| compound | symmetry | method | result |
|---|---|---|---|
| SrTi(PO4)2 | C2/m | r2SCAN | stiffness matrix element C46 -16.7 GPa |
| silver selenate | Fddd, #70 | r2SCAN | stiffness matrix element C11 72.0 GPa; stiffness matrix element C12 52.6 GPa; stiffness matrix element C13 61.0 GPa; stiffness matrix element C22 62.1 GPa; stiffness matrix element C23 63.3 GPa; stiffness matrix element C33 125 GPa |
| ScAu8 | I4/mmm | r2SCAN | stiffness matrix element C11 158 GPa; stiffness matrix element C12 130 GPa; stiffness matrix element C13 137 GPa; stiffness matrix element C33 157 GPa; stiffness matrix element C44 27.6 GPa; stiffness matrix element C66 16.9 GPa |
| C14H8CuN6O2 | P-1, #2 | r2SCAN+rVV10 | stiffness matrix element C24 1.9 GPa; stiffness matrix element C25 -0.4 GPa; stiffness matrix element C26 -8.6 GPa; stiffness matrix element C34 -0.3 GPa; stiffness matrix element C35 -5.2 GPa; stiffness matrix element C36 0.3 GPa |
| Sc2Ta3C4 | C2/m | r2SCAN | stiffness matrix element C46 -13.0 GPa |
| dihafnium nitride | Pnnm, #58 | r2SCAN | stiffness matrix element C44 145 GPa; stiffness matrix element C55 141 GPa; stiffness matrix element C66 128 GPa |
| Pt4TiLa2Si3 | P-4m2, #115 | r2SCAN | stiffness matrix element C11 227 GPa; stiffness matrix element C12 88.1 GPa; stiffness matrix element C13 128 GPa; stiffness matrix element C33 207 GPa; stiffness matrix element C44 62.8 GPa; stiffness matrix element C66 34.5 GPa |
| Ti45Se16 | C2/m, #12 | r2SCAN | stiffness matrix element C11 215 GPa; stiffness matrix element C12 89.2 GPa; stiffness matrix element C13 89.4 GPa; stiffness matrix element C22 197 GPa; stiffness matrix element C23 87.9 GPa; stiffness matrix element C33 212 GPa |
| Ga2Ru2La2B | C2/m, #12 | r2SCAN | stiffness matrix element C11 80.9 GPa; stiffness matrix element C12 85.6 GPa; stiffness matrix element C13 56.8 GPa; stiffness matrix element C22 168 GPa; stiffness matrix element C23 67.2 GPa; stiffness matrix element C33 132 GPa |
| C10H6I2 | Cc, #9 | r2SCAN+rVV10 | stiffness matrix element C11 18.6 GPa; stiffness matrix element C12 6.0 GPa; stiffness matrix element C13 10.5 GPa; stiffness matrix element C22 16.8 GPa; stiffness matrix element C23 11.3 GPa; stiffness matrix element C33 12.5 GPa |
| Ga2Ir2MgSr | P-3m1, #164 | r2SCAN | stiffness matrix element C11 191 GPa; stiffness matrix element C12 83.4 GPa; stiffness matrix element C13 43.6 GPa; stiffness matrix element C33 115 GPa; stiffness matrix element C44 40.0 GPa; stiffness matrix element C14 16.0 GPa |
| CuH4P2O6 | P2_1/c, #14 | r2SCAN | stiffness matrix element C46 -5.2 GPa |
| Sr2Pd2Zn | Immm | r2SCAN | stiffness matrix element C44 19.2 GPa; stiffness matrix element C55 19.3 GPa; stiffness matrix element C66 34.3 GPa |
| AgMo6Te6 | C2/m | r2SCAN+rVV10 | stiffness matrix element C11 45.6 GPa; stiffness matrix element C12 12.8 GPa; stiffness matrix element C13 14.9 GPa; stiffness matrix element C22 211 GPa; stiffness matrix element C23 19.6 GPa; stiffness matrix element C33 63.7 GPa |
| CaCoP4O12 | C2/c | r2SCAN+U | stiffness matrix element C44 54.6 GPa; stiffness matrix element C55 31.2 GPa; stiffness matrix element C66 28.9 GPa; stiffness matrix element C15 8.8 GPa; stiffness matrix element C25 -8.1 GPa; stiffness matrix element C35 -6.9 GPa |
| RhZn2F8 | C2/m, #12 | r2SCAN | stiffness matrix element C11 127 GPa; stiffness matrix element C12 37.5 GPa; stiffness matrix element C13 67.5 GPa; stiffness matrix element C22 169 GPa; stiffness matrix element C23 36.3 GPa; stiffness matrix element C33 118 GPa |